Simulation summary

gas-phase dissociation GeMe2I → GeMe2 + I / PBE0-D3(BJ)//ωB97X-D3(BJ) (remark: not checked against measurements; a structure keeps a stray imaginary mode) / bond dissociation energy at 0 K 2.09 eV
amorphous Si2N2O, reaction Si-O + HF → Si-F + H-O of one molecule with one Si-O bond, at one 1.62 Å bond picked for a low transition state, with the attacked Si bonded to 2 O and 2 N, and the leaving O to 2 Si at an angle of 94° to the bond / r²SCAN on r²SCAN+rVV10 geometries (remark: the same calculation in r2SCAN+rVV10 missed its lab check on reaction energies; a learned potential made the glass; other bonds change too; the molecule splits at another bond first; the attacked bond doesn't fully break) / reaction energy (from the free gas and the empty glass, negative if favourable) -0.75 eV
TaC [Fm-3m], Ru migration by the vacancy mechanism, on C's site, paired with a vacancy of C / r2SCAN / Bader charge of Ru (in the lowest state) -1.39 e / magnetic moment of Ru (in the lowest state) 0.0 μB / relaxation volume (in the lowest state) 11.9 Å³ / shortest Ru-Ta distance (in the lowest state) 2.41 Å
solid Ti(C9H7)(NMe2)Cl2 (C9H7 has SMILES c1cc[c-]2cccc2c1), molecular crystal, P212121, Z = 4 (primitive cell) / rev-vdW-DF2 / density 1.558 g/cm³ / shortest lattice constant 7.463 Å / middle lattice constant 11.969 Å / longest lattice constant 13.269 Å
amorphous TiO2 with 4.1 OH per nm², reaction [C4H9S]* + MoO2Cl2 → Cl* + [C4H9S]MoO2Cl at a full inhibitor layer of butanethiol (bound by BuSH + OH* → C4H9S* + H2O; 2.7 per nm²), 1.46 nm² cell, gas at 10 Pa / transition-state theory on ωB97M-V//r²SCAN+rVV10 (remark: not checked against measurements; in the adsorbed product the ligand only bridges to the surface; one patch of a glass that a learned potential made; with estimated vibrations) / Arrhenius activation energy of desorption of the gaseous product (400 °C) 1.54 eV / log10 of the rate constant of desorption of the gaseous product in s⁻¹ (400 °C) 8.0
a single Cu adatom on bare GaN(10-10) / transition-state theory on HSE06//r²SCAN+rVV10 with r²SCAN+rVV10's prefactor (remark: the same calculation in r2SCAN+rVV10 missed its lab check on barriers) / rate per path of hopping in the easiest direction (25 °C) 1.1 s⁻¹ / rate per path of hopping in the easiest direction (100 °C) 400 s⁻¹ / rate per path of hopping in the easiest direction (250 °C) 330000 s⁻¹ / rate per path of hopping in the easiest direction (400 °C) 1.4e+07 s⁻¹
clean Cu(111) surface, (cyclopentadienyl)tris(dimethylamido)hafnium adsorbed on a full inhibitor layer of 1,3-dimethylimidazol-2-ylidene (bound by IMe → C5H7N2* + ½ H2; 3.4 per nm²), surface cell area 1.48 nm², p = 10 Pa / transition-state theory on optB88-vdW//r²SCAN+rVV10 (remark: not checked against measurements; with estimated vibrations) / log10 of the equilibrium fractional coverage by the intact molecule, ignoring reactions (250 °C) -6.3
hydroxylated m-ZrO₂(-111), bridging OH coverage 4.5 nm⁻², reaction Zr(NMe2)4 → Zr(NMe2)3* + NMe2* (Zr(NMe2)4 = tetrakis(dimethylamido)zirconium) at a full inhibitor layer of bis(dimethylamino)dimethylsilane (bound by SiMe2(NMe2)2 + H* → SiC4H12N* + C2H7N; 2.3 per nm²), surface cell area 1.33 nm², p = 10 Pa / transition-state theory on rev-vdW-DF2//r²SCAN+rVV10 (remark: not checked against measurements; from a constrained structure, not a true saddle; the reference layer relaxed to a lower form; with estimated vibrations) / log10 of the rate constant of the reaction from the adsorbed state in s⁻¹ (250 °C) -47.8
gas-phase reaction CH3N(CH3)CH2CH2NCH2 → CH3N(CH2)CH3 + CH2NCH2 / a collision-limit estimate on ωB97M(2)//PBE0-D3(BJ) with Lindemann falloff (remark: not checked against measurements) / log10 of an upper bound on the rate constant in s⁻¹ (300 °C, in 100 Pa of N2) -6.7
CuCl(110) surface, ligand transfer Cl* + H(Me2amd) → Me2amd* + HCl (Me2amd = N,N'-dimethylacetamidinate), which hands Me2amd to a top Cu atom (originally bonded to 3 Cl), lateral cell area of 1.60 nm² / r²SCAN+rVV10 (remark: this method missed its lab check on barriers; a higher saddle may lie on the way; the product has a lower form; the whole slab distorted, so it may not be the real surface) / overall barrier (largest rise from any state to a later one, desorption included) 1.78 eV
an interstitial O2 molecule in amorphous InGaZnO4 of low density (4.75 g/cm³), at a site beside a void where it rests at charge 0 as a triplet O2 molecule, with O bonded to no metal, and O bonded to Zn at 2.45 Å / r2SCAN (remark: a learned potential made the glass; not checked against measurements, and a related check on crystals missed; one site in one model; includes a lasting rearrangement of the glass; in a larger cell the conduction band may take its electrons) / transition level below conduction band (-1/-2) -0.19 eV
HfO₂:Y,Nb (6.25 and 6.25 cat%, respectively) in the monoclinic P21/c phase, in-plane cell vectors of the polar phase's (001) plane scaled by +2% biaxial strain, own orientation of lowest energy, one special quasi-random Hf₂₈Y₂Nb₂O₆₄ cell / r²SCAN+rVV10 / volume per cation site 34.65 Å³ / mean in-plane stress (positive if tensile) -0.1 GPa
Ge, pair made of substitutional S and O in an interstitial position, at the measured lattice, charge 0, C1 symmetry / RPBE / mean distance from O to 2 Ge neighbours (for the defect's O, 64-site cell, one k-point) 1.798 Å / mean distance from S to 2 Ge neighbours (for the defect's S, 64-site cell, one k-point) 2.348 Å
Si(NHSiH₃)₂(NH₂)–NHSiH₃ in aqueous solution, starting species, no attack yet on the dash-marked bond / ωB97M-V/SMD//B3LYP-D4 / Si-N Wiberg bond order (bond to the leaving group) 0.75 / intrinsic atomic orbital charge on the central Si 1.76 e / intrinsic atomic orbital charge on the leaving N -1.20 e / HOMO energy -9.426 eV / LUMO energy (may be a diffuse state) 0.859 eV
B20 PtAl [No. 198] / r²SCAN + spin-orbit coupling (remark: not checked against measurements) / electron-phonon coupling constant λ 0.173 / transport electron-phonon coupling constant λ_tr 0.187 / logarithmic average phonon energy ω_log 16.3 meV
amorphous In-Ga oxide (In:Ga = 3:1), O atom (bonded to 4 In; 3.08 Å from the defect) at interstitial H (charge +1; as a hydroxyl; nearest metals In at 2.6 Å, In at 2.6 Å, Ga at 2.8 Å, In at 2.8 Å and In at 3.2 Å) / HSE06 on r²SCAN geometries (remark: such values missed their lab check; a learned potential made the glass; includes a lasting rearrangement of the glass) / quadrupole coupling C_Q of ¹⁷O -2.34 MHz
Si–Si bond scission in SiH₂(SiH₃)-SiH₃ (Si cluster model) by aqueous HF in the presence of HCl, adduct-free direct pathway, 1 M etchant as a preformed complex, 3 added explicit waters / ωB97M-V/C-PCM//B3LYP-D4 (remark: this method missed its lab check; a structure keeps a stray imaginary mode) / Gibbs energy of the reactant complex relative to the separated reactants (25 °C) 36.7 kJ/mol
LaNiIn [P-62m], r2SCAN structure / r²SCAN + spin-orbit coupling / ballistic conductance per area (across the (0001) plane) 0.572 ×10¹⁵ S/m² / ballistic conductance per area (across the (10-10) plane) 0.350 ×10¹⁵ S/m² / ballistic conductance per area (across the (11-20) plane) 0.351 ×10¹⁵ S/m² / ballistic conductance per area (across the (10-11) plane) 0.533 ×10¹⁵ S/m²
a 3-atom Ru cluster on bare TiN(100), unreacted with the surface / r²SCAN+rVV10 (remark: this method missed its lab check) / energy of the heaped or upright form less the flat-lying form 0.80 eV
an adatom of S on the Se face on free-standing monolayer MoSSe (Janus 2H) / HSE06 / most stable charge with Fermi level in mid gap 0.00 e / only stable charge 0.00 e
second transition state in the aqueous oxidation of the Si-Si bond of SiH2-SiH2 in the ring SiH2(SiH2)4 (a cluster model of amorphous silicon) by HO2⁻, 3 further explicit waters, etchant at 1 mol/L, multistep oxidation; at this point: Si-O forms, Si-Si breaks, O-O breaks and H transfer / B3LYP-D4/C-PCM / Si-Si distance (bond to the leaving group) 2.466 Å / magnitude of the imaginary frequency 488 cm-1
H-transfer step from adsorbed SiH₂Cl₂ to the W(110) surface, SiH₂Cl₂* → SiHCl₂* + H* / rev-vdW-DF2 (remark: not checked against measurements) / reaction energy (each species adsorbed separately) -0.22 eV
OH-terminated SiO₂(101) (α-cristobalite, single silanols, 4.9 OH nm⁻²), etch step (*O)3Si(NH2) + H2O(g) → (*O)2Si(NH2)(OH) + *OH (H2O breaking the Si-O back bond), periodic slab with a lateral area of 1.63 nm² / r²SCAN+rVV10 (remark: this method missed its lab check on barriers) / activation barrier (from the adsorbed state) 1.60 eV / transition-state energy (relative to the separated reactants) 1.00 eV / reverse barrier 0.52 eV
wurtzite-type Al₀.₈₃Sc₀.₁₇N with gadolinium substituted on 2.08% of the cation sites, zero stress, single Al₃₉Sc₈GdN₄₈ SQS, lowest-energy unconstrained switching path found, 48 f.u. reversed / HSE06 on r²SCAN+rVV10 geometries (remark: 4f levels left out) / calculated band gap (at the transition state) 4.35 eV
Si₃N₄ (amorphous), one Ne atom, diffusion bottleneck of a single cell, in an Si6N6 ring, centered 1.69 Å from the closest atom of the guest-free glass, closest contact d(Ne–N) = 2.15 Å / r²SCAN+rVV10 (remark: not checked against measurements; a learned potential made the glass; bonds of the glass change; the top is approximate, as no saddle converged) / barrier to permeation (highest point of the easiest path through the glass, relative to the free gas) 4.45 eV / barrier to diffusion (highest point of the easiest path through the glass, relative to the lowest site) 4.32 eV / zero-point correction to the barrier to permeation 0.05 eV
protonation of adsorbed acac by CH₃OH* to form Hacac* and CH₃O* on Ru(10-15), Hacac: acetylacetone (enol), acac: acetylacetonate / harmonic transition-state theory on optB88-vdW//rev-vdW-DF2 (remark: the same calculation in rev-vdW-DF2 missed its lab check on barriers) / log10 of the backward rate constant in s⁻¹ (300 °C, per site at unit coverages) 9.0
polar orthorhombic (Pca21) Hf0.5Zr0.5O2 with Y on 3.12% of the cation sites and Ta on 3.12% of the cation sites, stress-free, one quasi-random Hf15Zr15YTaO64 cell / LDA / mean static permittivity (at fixed strain) 23.0 / static permittivity along the long axis a (at fixed strain) 20.3 / static permittivity along b (at fixed strain) 25.3 / static permittivity along the polar axis c (at fixed strain) 23.2
8-layer WS₂ with AbA BcB CaC AbA BcB CaC AbA BcB stacking, stacking listed bottom to top, anions in uppercase / LDA (remark: not checked against measurements) / lattice constant (fixed at the lone layer's) 3.131 Å / electrostatic potential step (vacuum above minus below) -555.6 mV / out-of-plane 2D polarization (positive upward) -4.919 pC/m
Ga vacancy near the pseudomorphic Al₀.₅Ga₀.₅N/GaN(0001) interface, 6.0 Å into the Al0.5Ga0.5N from interface 2, the N face, (000-1), of GaN against Al0.5Ga0.5N, at a site bonded to 4 N, Fermi level at the VBM of GaN, against α-Ga / r2SCAN (remark: one site in one model; the defect moves or rebonds away from this site; not checked against measurements) / formation energy (charge +3) 8.25 eV / formation energy (charge +2) 8.45 eV
gas-phase dissociative electron attachment e⁻ + CF3C≡CF → CF3⁻ + C2F, parent molecule: tetrafluoropropyne / PBE0-D3(BJ)//ωB97X-D3(BJ) (remark: not checked against measurements) / thermochemical threshold energy at 0 K 3.78 eV
SiCl₂F* on the Si-terminated RhSi(011) surface (MnP structure type, axes b < a < c) / rev-vdW-DF2 (remark: this method missed its lab check; some starts fell apart, so it may be short-lived) / formation energy (against HF(g), SiH4(g), HCl(g) and H2(g)) -4.01 eV
gas-phase dissociative ionization e⁻ + InMeI2 → InMeI + I⁺ + 2 e⁻ / B2GP-PLYP-D3(BJ)//ωB97X-D3(BJ) (remark: not checked against measurements) / thermochemical threshold energy at 0 K 13.12 eV